| Compound | Symmetry | Theory | Result |
|---|---|---|---|
| Hf3V4O16 | I-42d | r²SCAN+U | compression modulus 129 GPa |
| HgCd3In2As2S4 | No. 6 | HSE06 | volume 26.6 Å3/atom |
| KTl3Mn2Sn2Te8 | No. 16 | r²SCAN+rVV10 | compression modulus 26 GPa |
| Ba2Ni2Cu | No. 8 | r²SCAN | crystallographic density Dx 5.35 g/cc; formation energy ΔEcp relative to the most competing phases 22 meV/atom; cohesive energy (E_coh) 3.46 eV per atom; DOS at the Fermi level 0.60 per eV per atom |